Computed values

Calculations on the cesium neptunium iodide CsNpI$_{4}$ (C2/c) with r2SCAN+U yield a field gradient Vzz (Cs) of -4.30 ×10²¹ V/m², a field gradient's asymmetry (Cs) of 0.17, a quadrupole coupling size (Cs) of 0.356 MHz and a highest NQR line (Cs) of 0.076 MHz.

With HSE06, we obtain for Nd$_{2}$O$_{2}$CN$_{2}$ (P-3m1) (remark: 4f levels left out) a calculated band gap of 4.97 eV.

With r2SCAN+rVV10, we obtain for K4CuAuSb2 (C2/m) an electron effective mass of 0.40 m_e.

With r2SCAN+rVV10, we obtain for the calcium nickel silicide Ca$_{2}$NiSi (R3m) a states at the Fermi level per eV per atom of its element (Ca 3d) of 0.38, a states at the Fermi level per eV per atom of its element (Ni 3d) of 0.53 and a states at the Fermi level per eV per atom of its element (Si 3p) of 0.68.